First-principles data

PET-OMAD-S (machine-learned potential) run on cubic lanthanum aluminium oxide, uniaxial strain ∥ [111]: -3% (remark: without LO-TO splitting) finished: ω_max(Γ) = 677 cm⁻¹
GGA-PBEsol run on CdSiN2 [No. 160], -0.5% (0001) biaxial strain finished: relative change in the (0001) interplanar spacing = 0.263 %
GGA-PBE run on GeSi2N4 [Cc], -0.8% uniaxial strain along [010] finished: strain energy Es = 0.742 meV per atom, stress along the uniaxial loading direction (positive for tension) = -2.744 GPa
GGA-PBEsol run on Zn2CdMg3O6 [No. 8] finished: volume = 13 Å³ per atom